First-principles data

- monoclinic HfO2 (P21/c), Se on O's site, on the 4e site with 3 Hf + 1 O neighbours at a mean 2.19 Å: r2SCAN nearest-neighbour Se–Hf distance, charge state 0 2.44 angstrom, selenium displacement from the lattice site in the 0 charge state 0.82 angstrom, nearest-neighbour Se–Hf distance, charge state -2 2.42 angstrom, selenium displacement from the lattice site in the -2 charge state 1.16 angstrom